LDA gives WMo2S5Te (P3m1) (+1% biaxial strain in the (0001) plane, other dimensions held) an energy relative to the unstrained cell of 3.138 meV/atom and a mean in-plane stress, positive in tension of 2.724 GPa.